Calculated properties

[PET-OMat-S (machine-learned potential)] Al3Ni5Zn2 in P4/mmm: shear modulus (Hill average) = 51.25 GPa, Young's modulus (Hill average) = 138.3 GPa, elastic constant C11 = 178.2 GPa, elastic constant C12 = 140.1 GPa, elastic constant C13 = 145.1 GPa, elastic constant C33 = 164.9 GPa
[r2SCAN+D3(BJ)-ATM] rutile O2V: shear modulus (Hill average) = 123.3 GPa, Young's modulus (Hill average) = 316.4 GPa, elastic constant C11 = 324.9 GPa, elastic constant C12 = 237.6 GPa, elastic constant C13 = 148.4 GPa, elastic constant C33 = 470.4 GPa